First-principles data

Formula  Space group  System  Method  Result
Ti6CrFe14Si7  R-3  -  DFT-r2SCAN  site magnetic moment (max.) 2.06 Bohr magnetons; volume magnetization μ_0M 0.00 T; energy of the lowest non-ferromagnetic order relative to the ferromagnetic state -6 meV per magnetic atom
Cd2GaAsS2  P3m1  (11-20) slab  r2SCAN+rVV10  ionization potential (IP) 5.78 eV